Calculated properties

- BN (F-43m), Si on B's site next to Si on B's site, charge +1, spin 1/2, about C2v symmetry, nucleus: Si with 4 N at 1.70 to 1.73 Å, part of the defect and with the most spin, mean of 2 alike: PBEsol on HSE06 geometries (remark: the isotropic part lacks core polarization) A_iso(²⁹Si) -57.9 MHz, ²⁹Si dipolar hyperfine coupling T (A∥ = a_iso + 2T) -20.7 MHz
- 4H-SiC, silicon–silicon complex (Si_C–Si_C), 4H polytype, charge +1, spin 1/2, on the hexagonal site of C and the hexagonal site of C, about Cs symmetry, nucleus: Si with 4 Si at 2.17 to 2.22 Å, part of the defect and with the most spin, mean of 2 alike: HSE06 (remark: the isotropic part lacks core polarization) A_iso(²⁹Si) -27.3 MHz, ²⁹Si dipolar hyperfine coupling T (A∥ = a_iso + 2T) -27.4 MHz
- diamond cubic Si (Fd-3m), Se on Si's site next to interstitial F, charge 0, spin 1/2, about Cs symmetry, nucleus: Si with 3 Si at 2.34 to 2.35 Å and 1 Se at 2.42 Å, with the most spin, mean of 2 alike: DD-PBE0 on HSE06 geometries (remark: probably depends on the cell's size; sensitive to the k-mesh; the isotropic part lacks core polarization) A_iso(²⁹Si) -4.22 MHz, ²⁹Si dipolar hyperfine coupling T (A∥ = a_iso + 2T) -6.13 MHz
- sinoite (Si₂N₂O), aluminum–aluminum complex (Al_Si–Al_Si), charge +1, spin 3/2, about C1 symmetry, nucleus: Si with 1 O at 1.61 Å and 3 N at 1.70 to 1.77 Å, 3.51 Å from the atom with the most spin: r2SCAN on HSE06 geometries (remark: the isotropic part lacks core polarization) A_iso(²⁹Si) 8.12 MHz, ²⁹Si dipolar hyperfine coupling T (A∥ = a_iso + 2T) -0.14 MHz